Computed values

- Sb₂SeTe₂ in R3m, sheet, 1-layer: PBE+D3(BJ) formation energy -0.07 eV/atom